formula  space group  system  functional  remark  result
In3S  R-3m, No. 166  -  r²SCAN+rVV10  -  average DOS within approximately ±0.4 eV of the Fermi level 0.341 states/eV per atom
Sn6Sb2TeSe3  P-1  S substituting for Se (site 2 of 2), 1 in 9  DFT-PBEsol  -  average DOS within approximately ±0.4 eV of the Fermi level 0.478 states/eV per atom
Hf3Ti2W3C4  P3m1  neutral C interstitial, 48-atom cell  optPBE-vdW  doubtful: the cells may differ in a second way, such as a distortion that only some of them made, so their differences needn't come from the stated change  average DOS within approximately ±0.4 eV of the Fermi level 0.685 states/eV per atom
Au5AgGa2  I4/mcm  neutral Au vacancy (6-fold site), 32-atom cell  r²SCAN+SOC  -  average DOS within approximately ±0.4 eV of the Fermi level 0.264 states/eV per atom
S4Sc8Se3  C2/m, No. 12  neutral V_Sc (next to 3 S and 2 Se), calculated in a cell of 30 atoms  OFR2  -  average DOS within approximately ±0.4 eV of the Fermi level 0.505 states/eV per atom
CoAg  P-3m1  Fe substituting for Co (3-fold site), 6.25% Fe  DFT-PBEsol  -  average DOS within approximately ±0.4 eV of the Fermi level 0.906 states/eV per atom; largest single-site spin moment (m_max) 2.687 μ_B
AlCoFe2  Pmmm, No. 47  Si_Al, 1-in-8 replacement  DFT-PBEsol  -  average DOS within approximately ±0.4 eV of the Fermi level 0.779 states/eV per atom; spin polarisation in the vicinity of the Fermi level -5.24 %; total spin moment ms of the cell 35.9 μ_B; largest single-site spin moment (m_max) 2.503 μ_B
MoSi  P4/nmm, No. 129  neutral B_i, calculated in a cell of 32 atoms  HISS  -  average DOS within approximately ±0.4 eV of the Fermi level 0.281 states/eV per atom